First-principles data

With PET-OMat-S+D3(BJ) (machine-learned potential), we obtain for H4MgZnO4 [C2/m, #12] (-0.75% uniaxial strain along [010]) a min. optical phonon freq. at Γ (imag. as negative) of 141.9 cm^-1. Calculations on TaPtSi [F-43m, #216] with WC yield a min. optical phonon freq. at Γ (imag. as negative) of 170.8 cm^-1.